Calculated properties

Q: What does HSE06 hybrid DFT give for the Sn–vacancy complex (Sn_Hf–V_O) in monoclinic HfO2 (O site surrounded by 3 Hf atoms averaging 2.08 Å away, m_tot(q = -1) = 1 μB, m_tot(q = -2) = 0 μB)?
A: The ΔQ (-1/-2) is 2.14 amu^½ Å and the largest atom displacement on changing charge state, -1/-2 is 0.14 Å.

Task: estimate the HSE06 hybrid DFT result for Si on N's site next to a vacancy of N in beta-Si3N4 in P63/m (on the N site with 3 Si neighbours at a mean 1.73 Å and the N site with 3 Si neighbours at a mean 1.74 Å, net spin 1 μB at charge +1 and 0 μB at charge 0, in a metastable form at charge +1).
Answer: ΔQ (+1/0) 1.70 amu^½ Å and largest atom displacement on changing charge state, +1/0 0.17 Å

Q: What does DD-r2SCAN give for a substitutional C impurity at the Si site in α-quartz O2Si (spin state with total moment 1 μB for defect charge -1 and 0 μB for defect charge -2) (remark: it has rearranged away from the named sites; one charge is never the lowest (negative U); the same atoms are lower as another defect)?
A: The ΔQ (-1/-2) is 3.31 amu^½ Å and the largest atom displacement on changing charge state, -1/-2 is 0.34 Å.

Q: What does HSE06 hybrid DFT give for a substitutional Mn impurity at the Si site in 4H-CSi (h configuration on the Si sublattice, M(q = +1) = 2 μ_B, M(q = 0) = 3 μ_B)?
A: The ΔQ (+1/0) is 0.80 amu^½ Å and the largest atom displacement on changing charge state, +1/0 is 0.11 Å.

Task: estimate the HSE06 hybrid DFT result for N at an interstitial site in c-Si (total spin moment of 1 μB in the 0 charge state and 0 μB in the -1 charge state, with a metastable structure in the 0 charge state).
Answer: ΔQ (0/-1) 1.85 amu^½ Å and largest atom displacement on changing charge state, 0/-1 0.33 Å